| Compound | Space group | Functional | Result |
|---|---|---|---|
| Ni8Al | I4/mmm, no. 139 | DFT (r2SCAN) | distance between nearest nickel atoms 2.45 Å; nearest-neighbour Ni–Al distance 2.48 Å |
| PbRhPuO6 | P-31c, no. 163 | r2SCAN+U | nearest-neighbour Rh–O distance 2.02 Å; nearest-neighbour Pu–O distance 2.04 Å; nearest-neighbour Pb–O distance 2.50 Å |